Simulation summary

Task: estimate the a photodiode's simulation (drift-diffusion, with HSE06's gap and AMSET on r²SCAN's bands) result for BaPt(BO3)2 (space group R-3, no. 148).
Answer: bandwidth (BW) as a photodiode 0.18 GHz, product of 3 dB bandwidth and QE 0.18 GHz, saturation current density J_sat 10.0 A/cm² and quantum efficiency under 248 nm illumination 100 %

Q: What does a photodiode's simulation (drift-diffusion from r²SCAN+rVV10 and HSE06, with an input set by hand) give for GeSiSe3 (space group C2/m) (wavelength: 940, thickness: 600, diameter: 5, bias: 1.2, gap: HSE06, bands: hse06, shift: -0.94) (remark: with an input set by hand)?
A: The bandwidth (BW) as a photodiode is 5.79 GHz, the quantum efficiency under 940 nm illumination is 28 %, the product of 3 dB bandwidth and QE is 1.63 GHz and the saturation current density J_sat is 1120.0 A/cm².

Task: estimate the a photodiode's simulation (drift-diffusion, with HSE06's gap and carriers and r²SCAN's spectrum) result for lead hafnium sulfide (PbHfS3) (space group Pnma, no. 62) (wavelength: 355, thickness: 2000, diameter: 80, bias: 5, gap: HSE06, bands: hse06).
Answer: bandwidth (BW) as a photodiode 1.40 GHz, quantum efficiency under 355 nm illumination 100 %, product of 3 dB bandwidth and QE 1.40 GHz and saturation current density J_sat 179.8 A/cm²

Q: What does a photodiode's simulation (drift-diffusion from r²SCAN and HSE06, with an input set by hand) give for Bi2GeO5 (space group Cmc21, no. 36) (wavelength: 193, thickness: 2000, diameter: 50, bias: 3, gap: HSE06, bands: semilocal, hole mobility: 15) (remark: with an input set by hand)?
A: The bandwidth (BW) as a photodiode is 1.20 GHz, the quantum efficiency under 193 nm illumination is 100 %, the product of 3 dB bandwidth and QE is 1.20 GHz and the saturation current density J_sat is 211.9 A/cm².

Q: What does a photodiode's simulation (drift-diffusion, with HSE06's gap and AMSET on r²SCAN's bands) give for K2SnAs2S6 (space group P-3, no. 147)?
A: The bandwidth (BW) as a photodiode is 1.38 GHz, the product of 3 dB bandwidth and QE is 1.38 GHz, the saturation current density J_sat is 68.5 A/cm² and the quantum efficiency under 355 nm illumination is 100 %.

Task: estimate the a photodiode's simulation (drift-diffusion, with HSE06's gap and AMSET on r²SCAN's bands) result for Ba3Lu4O9 (space group R3) (remark: for evenly absorbed light, since the calculation absorbs none).
Answer: bandwidth (BW) as a photodiode 0.13 GHz and saturation current density J_sat 80.8 A/cm²

Q: What does a photodiode's simulation (drift-diffusion, with HSE06's gap and AMSET on r²SCAN's bands) give for RbPbI3 (space group Pnma) (remark: for evenly absorbed light, since the calculation absorbs none)?
A: The bandwidth (BW) as a photodiode is 0.21 GHz and the saturation current density J_sat is 46.2 A/cm².

Task: estimate the a photodiode's simulation (drift-diffusion, with HSE06's gap and AMSET on r²SCAN's bands) result for lead bismuth selenide (PbBi2Se4) (space group R-3m, no. 166).
Answer: bandwidth (BW) as a photodiode 8.98 GHz, product of 3 dB bandwidth and QE 8.98 GHz, saturation current density J_sat 2353.2 A/cm² and quantum efficiency under 780 nm illumination 100 %

Task: estimate the a photodiode's simulation (drift-diffusion from r²SCAN and HSE06, with an input set by hand) result for calcium cerium oxide (Ca2CeO4) (space group Pbam, no. 55) (wavelength: 266, thickness: 1200, diameter: 40, bias: 3, gap: HSE06, bands: semilocal, electron mobility: 0.98) (remark: with an input set by hand).
Answer: bandwidth (BW) as a photodiode 0.456 GHz, quantum efficiency under 266 nm illumination 95 %, product of 3 dB bandwidth and QE 0.43 GHz and saturation current density J_sat 223.1 A/cm²

Q: What does a photodiode's simulation (drift-diffusion, with G0W0's gap, HSE06's carriers and r²SCAN's spectrum) give for stannite-type Cu2ZnSiTe4 (wavelength: 980, thickness: 1500, diameter: 30, bias: 3, gap: G0W0, bands: hse06)?
A: The bandwidth (BW) as a photodiode is 18.06 GHz, the quantum efficiency under 980 nm illumination is 100 %, the product of 3 dB bandwidth and QE is 18.00 GHz and the saturation current density J_sat is 1550.7 A/cm².

Q: What does a photodiode's simulation (drift-diffusion, with HSE06's gap and AMSET on r²SCAN's bands) give for wolframite-type MgWO4?
A: The bandwidth (BW) as a photodiode is 0.62 GHz, the product of 3 dB bandwidth and QE is 0.62 GHz, the saturation current density J_sat is 69.4 A/cm² and the quantum efficiency under 193 nm illumination is 100 %.

Task: estimate the a photodiode's simulation (drift-diffusion, with HSE06's gap and AMSET on r²SCAN's bands) result for sodium zinc molybdenum oxide (Na2Zn11Mo12O48) (space group P1, no. 1).
Answer: bandwidth (BW) as a photodiode 0.08 GHz, product of 3 dB bandwidth and QE 0.08 GHz, saturation current density J_sat 6.6 A/cm² and quantum efficiency under 193 nm illumination 100 %

Task: estimate the a photodiode's simulation (drift-diffusion, with HSE06's gap and AMSET on r²SCAN's bands) result for lead uranium oxide (PbUO4) (space group Pbcm, no. 57).
Answer: bandwidth (BW) as a photodiode 0.55 GHz, product of 3 dB bandwidth and QE 0.55 GHz, saturation current density J_sat 96.4 A/cm² and quantum efficiency under 248 nm illumination 100 %

Task: estimate the a photodiode's simulation (drift-diffusion from r²SCAN and HSE06, with an input set by hand) result for Mg3TeO6 (space group R-3, no. 148) (wavelength: 213, thickness: 1200, diameter: 40, bias: 3, gap: HSE06, bands: semilocal, electron mobility: 36) (remark: with an input set by hand).
Answer: bandwidth (BW) as a photodiode 6.5058 GHz, quantum efficiency under 213 nm illumination 100 %, product of 3 dB bandwidth and QE 6.49 GHz and saturation current density J_sat 1023.4 A/cm²

Q: What does a photodiode's simulation (drift-diffusion, with HSE06's gap and AMSET on r²SCAN's bands) give for magnesium indium bromide (MgInBr3) (space group Pnma, no. 62)?
A: The bandwidth (BW) as a photodiode is 0.70 GHz, the product of 3 dB bandwidth and QE is 0.70 GHz, the saturation current density J_sat is 99.8 A/cm² and the quantum efficiency under 355 nm illumination is 100 %.

Q: What does a photodiode's simulation (drift-diffusion, with HSE06's gap and carriers and r²SCAN's spectrum) give for NaSi2N3 (space group Cmc21, no. 36) (remark: for evenly absorbed light, since the calculation absorbs none)?
A: The bandwidth (BW) as a photodiode is 23.62 GHz and the saturation current density J_sat is 13874.0 A/cm².

Task: estimate the a photodiode's simulation (drift-diffusion, with HSE06's gap and AMSET on r²SCAN's bands) result for tin selenide (SnSe2) (space group I-42d, no. 122).
Answer: bandwidth (BW) as a photodiode 7.16 GHz, product of 3 dB bandwidth and QE 7.16 GHz, saturation current density J_sat 526.5 A/cm² and quantum efficiency under 213 nm illumination 100 %

Q: What does a photodiode's simulation (drift-diffusion from r²SCAN and HSE06, with an input set by hand) give for ordered AgIn0.5Ga0.5O2 (space group P-3m1, no. 164) (wavelength: 355, thickness: 2000, diameter: 80, bias: 5, gap: HSE06, bands: semilocal, hole mobility: 23) (remark: with an input set by hand)?
A: The bandwidth (BW) as a photodiode is 2.39 GHz, the quantum efficiency under 355 nm illumination is 50 %, the product of 3 dB bandwidth and QE is 1.20 GHz and the saturation current density J_sat is 356.9 A/cm².

Q: What does a photodiode's simulation (drift-diffusion, with HSE06's gap and AMSET on r²SCAN's bands) give for zirconium tungsten nitride (Zr3WN6) (space group Iba2, no. 45) (wavelength: 430, thickness: 500, diameter: 20, bias: 1.2, gap: HSE06, bands: semilocal)?
A: The bandwidth (BW) as a photodiode is 5.77 GHz, the quantum efficiency under 430 nm illumination is 99 %, the product of 3 dB bandwidth and QE is 5.72 GHz and the saturation current density J_sat is 7045.0 A/cm².

Task: estimate the a photodiode's simulation (drift-diffusion from r²SCAN+rVV10 and HSE06, with an input set by hand) result for GeSi7 (space group P-43m) (wavelength: 580, thickness: 600, diameter: 10, bias: 0.5, gap: HSE06, bands: semilocal, shift: 0.19) (remark: with an input set by hand).
Answer: bandwidth (BW) as a photodiode 103.66 GHz, quantum efficiency under 580 nm illumination 14 %, product of 3 dB bandwidth and QE 14.87 GHz and saturation current density J_sat 16993.0 A/cm²

Q: What does a photodiode's simulation (drift-diffusion, with HSE06's gap and carriers and r²SCAN+rVV10's spectrum) give for potassium gold sulfide (K4Au6S5) (space group P-62c, no. 190) (remark: for evenly absorbed light, since the calculation absorbs none)?
A: The bandwidth (BW) as a photodiode is 0.279 GHz and the saturation current density J_sat is 34.4 A/cm².

Q: What does a photodiode's simulation (drift-diffusion, with HSE06's gap and AMSET on r²SCAN's bands) give for high-temperature GeS2?
A: The bandwidth (BW) as a photodiode is 3.44 GHz, the product of 3 dB bandwidth and QE is 3.44 GHz, the saturation current density J_sat is 217.6 A/cm² and the quantum efficiency under 213 nm illumination is 100 %.

Q: What does a photodiode's simulation (drift-diffusion, with HSE06's gap and AMSET on r²SCAN's bands) give for Ba3Sb2S7 (space group C2/c)?
A: The bandwidth (BW) as a photodiode is 0.28 GHz, the product of 3 dB bandwidth and QE is 0.28 GHz, the saturation current density J_sat is 17.9 A/cm² and the quantum efficiency under 355 nm illumination is 100 %.

Task: estimate the a photodiode's simulation (drift-diffusion, with HSE06's gap and AMSET on r²SCAN's bands) result for Ba3Y4O9 (space group R3) (wavelength: 355, thickness: 2000, diameter: 50, bias: 3, gap: HSE06, bands: semilocal) (remark: for evenly absorbed light, since the calculation absorbs none).
Answer: bandwidth (BW) as a photodiode 0.27 GHz and saturation current density J_sat 148.1 A/cm²

Q: What does a photodiode's simulation (drift-diffusion, with HSE06's gap and carriers and r²SCAN+rVV10's spectrum) give for YInSe3 (space group R3m) (remark: for evenly absorbed light, since the calculation absorbs none)?
A: The bandwidth (BW) as a photodiode is 1.77 GHz and the saturation current density J_sat is 282.6 A/cm².

Task: estimate the a photodiode's simulation (drift-diffusion, with HSE06's gap and AMSET on r²SCAN's bands) result for CaC4O4 (space group I41/amd, no. 141).
Answer: bandwidth (BW) as a photodiode 0.475 GHz, product of 3 dB bandwidth and QE 0.47 GHz, saturation current density J_sat 42.3 A/cm² and quantum efficiency under 213 nm illumination 100 %

Task: estimate the a photodiode's simulation (drift-diffusion, with HSE06's gap and AMSET on r²SCAN's bands) result for Zr3SiO8 (space group I-42m, no. 121).
Answer: bandwidth (BW) as a photodiode 1.43 GHz, product of 3 dB bandwidth and QE 1.43 GHz, saturation current density J_sat 459.7 A/cm² and quantum efficiency under 193 nm illumination 100 %

Task: estimate the a photodiode's simulation (drift-diffusion, with HSE06's gap and carriers and r²SCAN+rVV10's spectrum) result for zirconium selenide (ZrSe3) (space group P21/m, no. 11) (remark: for evenly absorbed light, since the calculation absorbs none).
Answer: bandwidth (BW) as a photodiode 20.18 GHz and saturation current density J_sat 6833.3 A/cm²

Task: estimate the a photodiode's simulation (drift-diffusion, with HSE06's gap and AMSET on r²SCAN's bands) result for Bi2SiO5 (space group Cmc21) (remark: for evenly absorbed light, since the calculation absorbs none).
Answer: bandwidth (BW) as a photodiode 3.51 GHz and saturation current density J_sat 5800.2 A/cm²

Task: estimate the a photodiode's simulation (drift-diffusion from r²SCAN+rVV10 and HSE06, with an input set by hand) result for CaSb2Te4 (space group R-3m, no. 166) (wavelength: 850, thickness: 1500, diameter: 30, bias: 3, gap: HSE06, bands: hse06, electron mobility: 120, hole mobility: 36) (remark: with an input set by hand).
Answer: bandwidth (BW) as a photodiode 5.85 GHz, quantum efficiency under 850 nm illumination 100 %, product of 3 dB bandwidth and QE 5.85 GHz and saturation current density J_sat 1171.0 A/cm²

Q: What does a photodiode's simulation (drift-diffusion, with HSE06's gap and AMSET on r²SCAN's bands) give for SrPt(BO3)2 (space group R-3)?
A: The bandwidth (BW) as a photodiode is 0.19 GHz, the product of 3 dB bandwidth and QE is 0.19 GHz, the saturation current density J_sat is 10.1 A/cm² and the quantum efficiency under 248 nm illumination is 100 %.

Task: estimate the a photodiode's simulation (drift-diffusion, with HSE06's gap and AMSET on r²SCAN's bands) result for ordered Bi2Se1.5S1.5 (space group Pmc21, no. 26).
Answer: bandwidth (BW) as a photodiode 5.06 GHz, product of 3 dB bandwidth and QE 5.06 GHz, saturation current density J_sat 2519.8 A/cm² and quantum efficiency under 430 nm illumination 100 %